Calculated properties

| Compound | Space group | Case | measured | Functional | Remark | Result |
|---|---|---|---|---|---|---|
| Ti3Mo3Al2 | R32 | neutral Ti-on-Al antisite, 32-atom cell, from the pure elements | - | PBEsol | - | formation energy 0.71 eV |
| Hf1 S6 Ti1 Zr1 | - | Cl substituting for S (Cl_S) (next to 2 Hf and 1 Zr) in a sheet, 3.33% Cl | - | r2SCAN | - | IP 5.64 eV |
| chalcopyrite ZnSnAs2 | I-42d | Pd substituting for Sn, 1 in 8 | - | r2SCAN+rVV10 | doubtful | substitutional energy 1.42 eV |
| rhombohedral scandium sesquitelluride (Sc2Te3) | R-3 | (11-20) surface plane, 7.0 Å film | - | HSE06 | - | calculated lowest direct band-gap energy E_dir 1.855 eV |
| Ni3Au2CuSn6 | P-3m1 | (10-10) surface, 3.5 Å film | - | r2SCAN | - | specific surface energy 0.89 J m⁻² |
| Ca2SnS4 | Pbam | (100) surface, 10.6 Å film | - | HSE06 | - | IP 6.02 eV |
| trigonal Ge2 La3 Pd1 Sn3 | P31m | neutral Pd antisite on the Ge site (Pd_Ge), 27-atom cell | - | r2SCAN | - | average nearest-neighbor outward relaxation at the defect site -0.039 Å; largest displacement of a host atom 0.469 Å |
| monoclinic Bi5 Sb1 Se2 Te7 | Cm | - | - | LDA | - | calculated lowest direct band-gap energy E_dir 0.177 eV |
| orthorhombic CZGeSe (Cu2ZnGeSe4) | Fmm2 | - | Cu2ZnGeSe4 (tetragonal): band gap 1.63 eV | HSE12 | - | calculated Eg 1.20 eV |
| orthorhombic C1 Cr3 N1(1 1 0) slab | Cmcm | 5.3 Å film | - | PBEsol | - | specific surface energy 2.90 J m⁻² |
| trigonal tricalcium dinitride (Ca3N2) | P-3m1 | (10-11) surface plane, 17.8 Å film | bulk Ca3N2 (α, anti-bixbyite, Ia-3): band gap 1.55 eV | PBEsol | - | calculated Eg 0.95 eV |
| monoclinic Al4 Co3 Cu1(1 1 0) slab | P2/m | 11.5 Å film | - | r2SCAN | - | vacuum work function 4.59 eV |